Simulation summary

* tetragonal (P42/nmc) HfO2 with Sc on 12.5% of the cation sites and compensating vacancies on 3.12% of the O sites, clamped to the polar phase's (111) plane at 0% biaxial strain, in its own lowest orientation, one quasi-random Hf28Sc4O62 cell: LDA (remark: the same calculation in r2SCAN+rVV10 missed its lab check; the tetragonal cell is distorted, and is tetragonal only on average) mean static dielectric constant at fixed strain 29.9, strain-clamped static relative permittivity normal to the film, c axis at about 55° to the normal 27.1, minimum principal static dielectric constant (clamped, constant strain) 20.9, intermediate principal static dielectric constant at constant strain 31.7, largest principal static dielectric constant at fixed strain 37.0
* hydroxylated m-HfO<sub>2</sub>(-111) with terminal and bridging OH coverages of 2.3 and 2.3 nm⁻², C atom (in C3H9Si; bonded to 3 H and Si; one of 3 alike) of the adsorbed product of the step O-H* + SiMe3Cl → O-SiMe3* + HCl, coverage 0.76 per nm²: PBEsol ΔSCF on r2SCAN+rVV10 geometries (remark: its lab check passed, but had no case like this; the product may have lower forms) BE(C 1s) relative to E<sub>vac</sub> of the surface prior to adsorption (single-line experimental calibration) 289.11 eV